DFT results

hexagonal CoRu₂ in P6₃/mmc by r²SCAN (remark: doubtful) => average volume per atom 12.8 Å3/atom
orthorhombic Y₄Te₅Se₃ in Fmm2 by optPBE-vdW => average volume per atom 27.3 Å3/atom